Al2Cu (space group Immm) | MACE-MPA-0 (machine-learned potential) | E$_{form}$ -0.1 eV per atom; vs measured: Al2Cu (I4/mcm): formation enthalpy = -9.75 kcal/mol (298 K)
Ru$_2$GeSi (space group P2$_1$, monoclinic) | DFT-PBEsol | E$_{form}$ -0.5 eV per atom